First-principles data

## TaAs in I41md, +4.5% shear strain between [001] and [110]
MACE-MPA-0 (machine-learned potential) results
elastic strain energy: 15.01 meV per atom
shearing stress (τ): 6.052 GPa

## 2H-SnS2 in P-3m1, +1.5% shear strain between [11-20] and [1-100]
r2SCAN+D3(BJ) results
elastic strain energy: 0.813 meV per atom
shearing stress (τ): 0.753 GPa

## MgHgS₂ in R3̄m, +1% biaxial strain parallel to (0001), zero out-of-plane strain
SCAN+rVV10 results
elastic strain energy: 1.048 meV per atom
mean in-plane normal stress in the tension-positive convention: 0.859 GPa

## Ru₂RhNiAl₄ in Pmm2, uniaxial strain ε = -3% along [100]
r2SCAN meta-GGA results
elastic strain energy: 11.03 meV per atom
axial stress under uniaxial loading (tensile positive): -9.253 GPa

## In₅GaP₄Sb₂ in C222, ε = +1% along [010], all other strain components zero
MACE-MPA-0 (machine-learned potential) results
elastic strain energy: 0.642 meV per atom
axial stress under uniaxial loading (tensile positive): 0.726 GPa

## SbSO in I4/mmm, uniaxial strain ε = +1% along [110]
PET-MAD-S 1.6 (machine-learned potential) results
elastic strain energy: 0.875 meV per atom
axial stress under uniaxial loading (tensile positive): 1.666 GPa

## Cs₂MgH₄ in I4/mmm, (100) plane strained biaxially by +1.2%
MACE-MPA-0 (machine-learned potential) results
elastic strain energy: 0.758 meV per atom
mean in-plane normal stress in the tension-positive convention: 0.510 GPa

## V₂MoO₈ in Cmm2, (001) plane strained biaxially by +1%
r2SCAN meta-GGA results
elastic strain energy: 2.734 meV per atom
mean in-plane normal stress in the tension-positive convention: 3.378 GPa